wurtzite GaN doped with Mg on 18.8% of cation sites and charge-compensated by vacancies on 6.25% of the N sites (stress-free, one quasi-random Ga39Mg9N45 cell) was studied in r2SCAN+rVV10 (remark: this method missed its lab check), where its εxx^∞ (x ⊥ c) equals 5.78 and its high-frequency relative permittivity ε∞ along c equals 5.88.
wurtzite Zn0.67Mg0.33O with Ce on 4.17% of the cation sites and compensating vacancies on 4.17% of the cation sites (stress-free, one quasi-random Zn28Mg16Ce2O48 cell) was studied in PBEsol (remark: the same calculation in r2SCAN+rVV10 missed its lab check), where its εxx^∞ (x ⊥ c) equals 4.12 and its high-frequency relative permittivity ε∞ along c equals 4.25.
Within PBEsol, B/Y co-substituted wurtzite AlN with cation-site fractions of 16.7% B and 16.7% Y (stress-free, one quasi-random Al32B8Y8N48 cell) (remark: the same calculation in r2SCAN+rVV10 missed its lab check) is found to have an εxx^∞ (x ⊥ c) of 5.43 and a high-frequency relative permittivity ε∞ along c of 5.50.
wurtzite AlN with Ca on 8.33% of the cation sites and Ti on 8.33% of the cation sites ((0001) film at +2% biaxial strain, one quasi-random Al40Ca4Ti4N48 cell) was studied in r²SCAN (remark: the same calculation in r2SCAN+rVV10 missed its lab check), where its εxx^∞ (x ⊥ c) equals 4.75 and its high-frequency relative permittivity ε∞ along c equals 5.01.
Within PBEsol, w-Al0.75Sc0.25N:B with B at 8.33% of cation sites ((0001) film at -2% biaxial strain, one quasi-random Al32Sc12B4N48 cell) (remark: the same calculation in r2SCAN+rVV10 missed its lab check) is found to have an εxx^∞ (x ⊥ c) of 5.34 and a high-frequency relative permittivity ε∞ along c of 5.57.
w-Ga0.75Sc0.25N:Gd with Gd at 2.08% of cation sites (stress-free, one quasi-random Ga35Sc12GdN48 cell) was studied in r2SCAN+rVV10 (remark: this method missed its lab check), where its εxx^∞ (x ⊥ c) equals 5.74 and its high-frequency relative permittivity ε∞ along c equals 5.88.
Zn/Sn co-substituted wurtzite GaN with cation-site fractions of 8.33% Zn and 8.33% Sn (stress-free, one quasi-random Ga40Zn4Sn4N48 cell) was studied in r2SCAN+rVV10 (remark: this method missed its lab check), where its εxx^∞ (x ⊥ c) equals 5.73 and its high-frequency relative permittivity ε∞ along c equals 5.97.
wurtzite AlN with Zr on 6.25% of the cation sites and compensating vacancies on 2.08% of the cation sites ((0001) film at +2% biaxial strain, one quasi-random Al44Zr3N48 cell) was studied in r²SCAN (remark: the same calculation in r2SCAN+rVV10 missed its lab check), where its εxx^∞ (x ⊥ c) equals 4.48 and its high-frequency relative permittivity ε∞ along c equals 4.67.
Within r²SCAN, wurtzite GaN with Lu on 16.7% of the cation sites ((0001) film at -1% biaxial strain, one quasi-random Ga40Lu8N48 cell) (remark: the same calculation in r2SCAN+rVV10 missed its lab check) is found to have an εxx^∞ (x ⊥ c) of 5.57 and a high-frequency relative permittivity ε∞ along c of 5.76.
wurtzite Al0.83Sc0.17N with Gd on 4.17% of the cation sites (stress-free, one quasi-random Al38Sc8Gd2N48 cell) was studied in r²SCAN (remark: the same calculation in r2SCAN+rVV10 missed its lab check), where its εxx^∞ (x ⊥ c) equals 4.76 and its high-frequency relative permittivity ε∞ along c equals 4.91.
wurtzite AlN with silicon substituted on 6.25% of cation sites and a compensating cation-vacancy concentration of 2.08% of cation sites ((0001) film at +2% biaxial strain, one quasi-random Al44Si3N48 cell) was studied in r2SCAN+rVV10 (remark: this method missed its lab check), where its εxx^∞ (x ⊥ c) equals 4.26 and its high-frequency relative permittivity ε∞ along c equals 4.40.
Mg/Zr co-substituted wurtzite GaN with cation-site fractions of 8.33% Mg and 8.33% Zr (stress-free, one quasi-random Ga40Mg4Zr4N48 cell) was studied in HSE06 (remark: the same calculation in r2SCAN+rVV10 missed its lab check), where its εxx^∞ (x ⊥ c) equals 5.25 and its high-frequency relative permittivity ε∞ along c equals 5.41.
w-AlN:La with La at 8.33% of cation sites (stress-free, one quasi-random Al44La4N48 cell) was studied in LDA (remark: the same calculation in r2SCAN+rVV10 missed its lab check), where its εxx^∞ (x ⊥ c) equals 5.02 and its high-frequency relative permittivity ε∞ along c equals 5.19.
w-Al0.67Sc0.33N:Y with Y at 8.33% of cation sites ((0001) film at +3% biaxial strain, one quasi-random Al28Sc16Y4N48 cell) was studied in LDA (remark: the same calculation in r2SCAN+rVV10 missed its lab check), where its εxx^∞ (x ⊥ c) equals 5.75 and its high-frequency relative permittivity ε∞ along c equals 6.19.
Mg/Si co-substituted wurtzite GaN with cation-site fractions of 25% Mg and 25% Si (stress-free, one quasi-random Ga24Mg12Si12N48 cell) was studied in HSE06 (remark: the same calculation in r2SCAN+rVV10 missed its lab check), where its εxx^∞ (x ⊥ c) equals 4.63 and its high-frequency relative permittivity ε∞ along c equals 4.76.
Within PBEsol, Ca/Zr co-substituted wurtzite Al0.75Sc0.25N with cation-site fractions of 4.17% Ca and 4.17% Zr (stress-free, one quasi-random Al32Sc12Zr2Ca2N48 cell) (remark: the same calculation in r2SCAN+rVV10 missed its lab check) is found to have an εxx^∞ (x ⊥ c) of 5.46 and a high-frequency relative permittivity ε∞ along c of 5.74.
wurtzite Al0.67Sc0.33N with Ga on 8.33% of the cation sites ((0001) film at +3% biaxial strain, one quasi-random Al28Sc16Ga4N48 cell) was studied in r2SCAN+rVV10 (remark: this method missed its lab check), where its εxx^∞ (x ⊥ c) equals 5.15 and its high-frequency relative permittivity ε∞ along c equals 5.46.
wurtzite GaN with Sc on 41.7% of the cation sites ((0001) film at -2% biaxial strain, one quasi-random Ga28Sc20N48 cell) was studied in r2SCAN+rVV10 (remark: this method missed its lab check), where its εxx^∞ (x ⊥ c) equals 5.77 and its high-frequency relative permittivity ε∞ along c equals 5.96.
Within LDA, Ca/Si co-substituted wurtzite Al0.67Sc0.33N with cation-site fractions of 4.17% Ca and 4.17% Si (stress-free, one quasi-random Al28Sc16Si2Ca2N48 cell) (remark: the same calculation in r2SCAN+rVV10 missed its lab check) is found to have an εxx^∞ (x ⊥ c) of 5.43 and a high-frequency relative permittivity ε∞ along c of 5.69.
Zn/Ti co-substituted wurtzite AlN with cation-site fractions of 8.33% Zn and 8.33% Ti ((0001) film at -1% biaxial strain, one quasi-random Al40Zn4Ti4N48 cell) was studied in r2SCAN+rVV10 (remark: this method missed its lab check), where its εxx^∞ (x ⊥ c) equals 4.68 and its high-frequency relative permittivity ε∞ along c equals 5.09.
Within PBEsol, w-AlN:Y with Y at 41.7% of cation sites (stress-free, one quasi-random Al28Y20N48 cell) (remark: the same calculation in r2SCAN+rVV10 missed its lab check) is found to have an εxx^∞ (x ⊥ c) of 5.89 and a high-frequency relative permittivity ε∞ along c of 5.99.
w-Ga0.75Sc0.25N:Gd with Gd at 12.5% of cation sites (stress-free, one quasi-random Ga30Sc12Gd6N48 cell) was studied in HSE06 (remark: the same calculation in r2SCAN+rVV10 missed its lab check), where its εxx^∞ (x ⊥ c) equals 5.54 and its high-frequency relative permittivity ε∞ along c equals 5.70.
Within r²SCAN, Ca/Zr co-substituted wurtzite AlN with cation-site fractions of 16.7% Ca and 16.7% Zr ((0001) film at -2% biaxial strain, one quasi-random Al32Ca8Zr8N48 cell) (remark: the same calculation in r2SCAN+rVV10 missed its lab check) is found to have an εxx^∞ (x ⊥ c) of 5.08 and a high-frequency relative permittivity ε∞ along c of 5.23.
wurtzite AlN with Mg on 16.7% of the cation sites and Si on 16.7% of the cation sites ((0001) film at -2% biaxial strain, one quasi-random Al32Mg8Si8N48 cell) was studied in PBEsol (remark: the same calculation in r2SCAN+rVV10 missed its lab check), where its εxx^∞ (x ⊥ c) equals 4.55 and its high-frequency relative permittivity ε∞ along c equals 4.83.